- NbSe2I2 [C2/m]: r2SCAN+D4 density 5.43 g/cm³, energy above competing phases -25 meV/atom
- C40 VSi$_{2}$ [P6$_{4}$22, No. 181]: PBEsol magnetic moment 0.00 μB/atom